crystal	symmetry	method	result
ZnSeF6	P-1, #2	r2SCAN+rVV10	theoretical lowest direct bandgap 4.42 eV
FeScMoO4	Imma	r2SCAN+U	theoretical lowest direct bandgap 2.66 eV
SbF3	Ama2, #40	r2SCAN+rVV10	theoretical lowest direct bandgap 5.53 eV
Si2B11P	Cm, #8	HSE	theoretical lowest direct bandgap 3.23 eV
ZnCuBaF7	P21/c, #14	r²SCAN	theoretical lowest direct bandgap 1.54 eV
CeBa6O8	Fm-3m, #225	HSE	theoretical lowest direct bandgap 4.20 eV; density 5.62 g/cc; energy above the convex hull of competing phases 10 meV/atom
Ta3O4N	C2/m, #12	r²SCAN	theoretical lowest direct bandgap 0.31 eV
Ba2TeF2	I4/mmm, #139	HSE	theoretical lowest direct bandgap 3.22 eV; theoretical band gap in the presence of spin-orbit coupling 2.93 eV
GaCdTeI3	Cm, #8	HSE	theoretical lowest direct bandgap 2.43 eV; theoretical band gap in the presence of spin-orbit coupling 2.21 eV
ThAl2YO5N	Pmc21, #26	HSE	theoretical lowest direct bandgap 4.81 eV
Sr2GeO3	Pbcn, #60	r²SCAN	theoretical lowest direct bandgap 3.08 eV
W2TaN5	Pbca, #61	r²SCAN	theoretical lowest direct bandgap 1.52 eV
V2ZnOTe2	I-4m2, #119	HSE	theoretical lowest direct bandgap 0.71 eV
BaPoO3	Imma	HSE	theoretical lowest direct bandgap 0.34 eV
MgCu4O5	C2/c, #15	r2SCANh	theoretical lowest direct bandgap 2.60 eV; density 6.09 g/cc; energy above the convex hull of competing phases 68 meV/atom
Mg4HfN4	Pnnm	r2SCAN+rVV10	theoretical lowest direct bandgap 2.22 eV
CoCuCaF7	Imma, #74	r2SCAN+U	theoretical lowest direct bandgap 0.17 eV
AgMg2P2O8	P21/c, #14	HSE	theoretical lowest direct bandgap 2.40 eV
Sn2VO6B	P21, #4	r2SCAN+rVV10	theoretical lowest direct bandgap 0.84 eV